r²SCAN predicts that N1 Zr1 (Fm$\bar{3}$m) (tensile axis ∥ [221], all other σ$_{ij}$ = 0) has a d(Zr–N) of the most stretched bond at tensile strain ε = 12.5% of 2.390 Å, a d(Zr–N) of the most stretched bond at tensile strain ε = 15% of 2.417 Å, a d(Zr–N) of the most stretched bond at tensile strain ε = 17.5% of 2.447 Å, a d(Zr–N) of the most stretched bond at tensile strain ε = 20% of 2.476 Å, a d(Zr–N) of the most stretched bond at tensile strain ε = 22.5% of 2.506 Å and a d(Zr–N) of the most stretched bond at tensile strain ε = 25% of 2.540 Å.